Computed values

At the PET-OMat-S (machine-learned potential) level, a neutral Se vacancy in Tl3AsSe2S (Cm) (28-atom cell, from the pure elements) shows an energy of formation of 1.3 eV.
At the PET-OMat-S (machine-learned potential) level, a neutral missing Na atom in CrN2Na (I-42d) (32-atom cell, from the pure elements) shows an energy of formation of 1.4 eV.
According to MACE-MPA-0+D3(BJ) (machine-learned potential), a neutral missing O atom (site 3 of 4) in BaCaO6Ti2 (P4mm) (30-atom cell, from the pure elements) (remark: doubtful: it relaxed to a cell whose proportions differ from the given one's by over 8%) has an energy of formation of 4.8 eV.
According to GGA-PBE, neutral interstitial Li in layered hexagonal AlN (32-atom cell, N-rich) has an energy of formation of 4.2 eV.
According to vdW-DF-C09, a neutral missing Ta atom in MoS3SeTa (P3m1) (24-atom cell, from the pure elements) (remark: doubtful: it includes the strain energy of another functional's geometry) has an energy of formation of 5.5 eV.
According to GGA-PBE, a neutral Si antisite on the W site in NbSi4W (C2/m) (36-atom cell, from the pure elements) has an energy of formation of 3.5 eV.
At the GGA-PBE level, a neutral S antisite on the Pt site in a sheet of HfPtS6Zr (36-atom cell, from the pure elements) shows an energy of formation of 2.1 eV.
At the DFT-LDA level, a neutral O vacancy (site 1 of 3) in NaLiTaNbO6 (C2) (30-atom cell, from the pure elements) (remark: doubtful: it includes the strain energy of another functional's geometry) shows an energy of formation of 6.4 eV.
At the r²SCAN level, a neutral missing Mo atom in cubic BaMoO3 (40-atom cell, from the pure elements) (remark: doubtful: the cell's symmetry or starting geometry may have kept it from a lower structure) shows an energy of formation of 2.0 eV.
At the PET-MAD-S 1.6 (machine-learned potential) level, a neutral La-on-In antisite (site 5 of 5) in Lu2LaIn5Ga4 (Pmm2) (24-atom cell, from the pure elements) shows an energy of formation of 0.6 eV.
According to MACE-MPA-0 (machine-learned potential), neutral interstitial O in ordered Zr0.5Ti0.5N (R-3m) (28-atom cell, from the pure elements) has an energy of formation of 0.2 eV.
At the GGA-PBE level, a neutral Ga-on-P antisite in Ga2PSb (P3m1) (36-atom cell, from the pure elements) shows an energy of formation of 1.2 eV.
At the PBE+D3(BJ) level, a neutral O vacancy in monoclinic NaOH (P21/m) (24-atom cell, from the pure elements) (remark: doubtful: it includes the strain energy of another functional's geometry) shows an energy of formation of 3.7 eV.
According to GGA-PBE, neutral interstitial H in ordered ZnS0.5Se0.5 (R3m) (28-atom cell, from the pure elements) has an energy of formation of 2.1 eV.
According to PET-MAD-S 1.6 (machine-learned potential), a neutral missing B atom in AlB2Re2 (Cmmm) (25-atom cell, from the pure elements) has an energy of formation of -0.9 eV.
At the GGA-PBEsol level, a neutral Zn interstitial in MgZnSn2O6 (R3) (40-atom cell, from the pure elements) shows an energy of formation of 3.0 eV.